Computed values

Within LDA, a (110)-oriented BaTiO$_{3}$/BaSnO$_{3}$ perovskite superlattice (2 and 2 cation planes in turn, stress-free, space group Pma2, pseudocubic axes a ≤ b) (remark: not checked against measurements) is found to have an average Ti polar off-centering along a of 0.000 angstrom, an average Ti polar off-centering along b of 0.000 angstrom and an average polar displacement of Ti along c of 0.147 angstrom.
Within r²SCAN ΔSCF on r²SCAN+rVV10 geometries, a surface Ta atom (bonded to H and 5 N; 0.7 Å below the adsorbate-free surface's top heavy atom) beside intact adsorbed SiHMe3 on distorted, bare (100) slab of cubic TaN (coverage 0.65 per nm²) (remark: its lab check passed, but had no case like this; the thin slab distorts; the surface is metastable, as it has a lower form; the slab is probably too thin, so it may be 0.4 eV off; its calibration, in a metal, may not carry over; at best metastable, as a reacted form is lower) is found to have an E$_{B}$(Ta 4f7/2) (E$_{F}$ = 0, calibrated to one experimental line) of 23.92 eV.
Within rev-vdW-DF2, an ordered monolayer of the thiol C11H24OS (R-SH → RS* + ½ H2, R = 11-hydroxyundecyl) on pristine (111) facet of Al (3.63 molecules per nm², 1 per cell) (remark: not checked against measurements; a thicker slab binds a little more weakly) is found to have an average reaction energy per adsorbate (uncoated surface and gas as reference, negative = favourable) of -2.19 eV and a monolayer formation energy per unit area from the uncoated surface and the gas (negative if favourable) of -7.9 eV/nm².
The ligand transfer F* + SOCl2 → Cl* + SOFCl, which hands Cl to the added Zr atom (originally bonded to 6 F) on β-ZrF$_{4}$(100) with one added ZrF$_{4}$ unit (1.54 nm² cell) was studied in r²SCAN+rVV10 (remark: this method missed its lab check on barriers; a higher saddle may lie on the way; the barrier may be largely the molecule's release from another site), where its intrinsic barrier from the adsorbed state equals 1.27 eV, its E$_{TS}$ relative to the separated reactants equals 0.27 eV, its reverse activation energy from the adsorbed products equals 0.45 eV and its effective activation energy E$_{a}$,eff (largest uphill climb from any state to a later one, desorption included) equals 1.27 eV.
A Ga atom (bonded to 4 O; 3.57 Å from the defect) at an O vacancy (charge +2; the missing O was bonded to 4 Zn; nearest metals Zn at 2.0 Å, Zn at 2.2 Å, Zn at 2.6 Å, Zn at 2.9 Å and Zn at 3.3 Å) in amorphous Ga-Zn-O with Ga:Zn = 1:5 was studied in r2SCAN (remark: not checked against measurements; a learned potential made the glass; without the cell's charged background, about 0.2 eV higher per unit of positive charge; with the core hole its sign may differ), where its Ga 1s binding energy shift in the initial-state approximation, relative to the Ga mean in the pristine film equals 0.07 eV and its initial-state gallium 1s core-electron binding energy minus that of the same atom without the defect equals 0.31 eV.
substitutional N on an O site near the amorphous HfO$_{2}$/amorphous InGa$_{3}$Zn$_{2}$O$_{8}$ interface (1.1 Å into the amorphous HfO2 from interface 1, at a site bonded to 3 Hf) was studied in HSE06 (remark: one site in one model), where its M$_{tot}$ (spin) for charge state 0 equals 1 μB, its shortest bond length of the N atom, to Hf, charge state 0 equals 2.091 angstrom, its IAO atomic charge of N for the defect in charge state 0 equals -0.68 e and its highest Hirshfeld atomic spin density, on N, q = 0 equals 0.74 μB.
gaseous Cu(OH)2 (name: dihydroxocopper) was studied in binary-encounter-Bethe (BEB) theory on G0W0 levels//ωB97X-D3(BJ) (remark: not checked against measurements), where its electron collisional ionisation rate coefficient in a Maxwellian plasma with kT_e = 2 eV equals 1.1e-16 m³/s, its electron collisional ionisation rate coefficient in a Maxwellian plasma with kT_e = 3 eV equals 1e-15 m³/s, its electron collisional ionisation rate coefficient in a Maxwellian plasma with kT_e = 5 eV equals 7.6e-15 m³/s and its electron collisional ionisation rate coefficient in a Maxwellian plasma with kT_e = 10 eV equals 4.3e-14 m³/s.
Within HSE06 (partly with r²SCAN force constants) + T-matrix and Boltzmann transport, the point defect Se$_{O}$ in beta-gallium(III) oxide (No. 12) (threefold (two octahedral Ga neighbors) O site, charge +2, Se relaxed off the site, no free-carrier scattering, averaged over directions) (remark: the same calculation in r2SCAN missed its lab check on dopants that give free carriers; the defect's scattering is probably a little low) is found to have a phonon thermal conductivity at 300 K and a defect density of 1 × 10¹⁷ cm⁻³ of 16.2 W/(m·K), a κ$_{ph}$ (T = 300 K, n$_{def}$ = 1 × 10¹⁸ cm⁻³) of 16.2 W/(m·K), a lattice thermal conductivity (LTC) with 1 × 10^19 defects/cm^3 at T = 300 K of 15.5 W/(m·K), a lattice heat conductivity for 1 × 10²⁰ defects per cubic centimetre at 300 K of 12.0 W/(m·K) and a lattice thermal conductivity κ$_{L}$ (300 K, 1e21 defects/cm³) of 6.02 W/(m·K).